r2SCAN+rVV10 run on tetragonal BaTiO₃ (110)/rhombohedral Bi₂Se₃ (0001) junction finished: work of separation = 0.30 J/m², shortest nearest-neighbour distance across the interface = 2.76 angstrom, interfacial dipole energy = -0.09 eV
DFT (r2SCAN) run on crystalline Ru deposited on a-Al₂O₃ (remark: a learned potential made the glass) finished: workfunction of the detached gate metal = 4.978 eV, unrelaxed work of separation = 1.302 J/m²
r2SCAN with HSE06 band edges run on Si (111)–PtGe interface finished: n-type Schottky barrier height = 0.66 eV, p-type Schottky barrier height = 0.46 eV
r2SCAN+rVV10 run on hexagonal Zr₅Al₃C (101̄0)/tetragonal HgCdTe₂ (100) [zincblende (110)] junction finished: shortest nearest-neighbour distance across the interface = 2.61 angstrom, interfacial dipole energy = 0.29 eV
r2SCAN+rVV10 with HSE06 band edges run on cubic ErSb (100)/cubic Rb₂TeCl₆ (100) (remark: this method failed a lab check: a barrier's change between two metals on one substrate; 4f levels left out) finished: n-type Schottky barrier height = 1.08 eV, p-type Schottky barrier height = 1.99 eV
DFT (r2SCAN) run on VIr on 3C-SiC(001) finished: interface energy E_int = 1.67 J/m²
r2SCAN+rVV10 with HSE06 band edges run on face-centered cubic Th (100)/orthorhombic In₄Se₃ (100) (remark: this method failed a lab check: a barrier's change between two metals on one substrate) finished: n-type Schottky barrier height = -0.19 eV, p-type Schottky barrier height = 0.81 eV
r2SCAN+rVV10 run on P4/mbm Hf3Ge2(111) on C2/m As2Te3(100) (remark: this method failed a lab check: work of separation) finished: work of separation = 2.25 J/m²
r2SCAN+rVV10 with HSE06 band edges run on tetragonal ZnP₂ (001)/rhombohedral NaHoS₂ (101̄4) interface (remark: 4f levels left out) finished: valence band discontinuity ΔEv (positive if higher in ZnP₂) = 1.11 eV, conduction band discontinuity ΔEc (positive if higher in ZnP₂) = 0.13 eV
r2SCAN+rVV10 run on monolayer BiOBr on W(110) finished: unrelaxed work of separation W_sep = 0.601 J/m², sheet-to-surface distance = 2.682 angstrom, work function Φ of the contact = 4.906 eV, vacuum level (VL) shift due to the added sheet = -0.608 eV
a dielectric-dependent hybrid+SOC run on CaSnO₃–SrSnO₃ heterointerface (substrate: NdScO₃(001)) finished: valence band discontinuity ΔEv (positive if higher in CaSnO₃) = -0.046 eV, calculated band gap Eg of CaSnO₃ = 4.693 eV, calculated band gap Eg of SrSnO₃ = 4.411 eV
r2SCAN with HSE06 band edges run on crystalline Mo₃WN₄ deposited on a-HfO₂ (remark: a learned potential made the glass; doubtful) finished: p-type Schottky barrier height = 3.68 eV